{"formula": "galena (PbS)", "sg": "No. 225", "case": "(311) surface", "xc": "r2SCAN meta-GGA", "surface energy per unit area [J/m^2]": 0.3}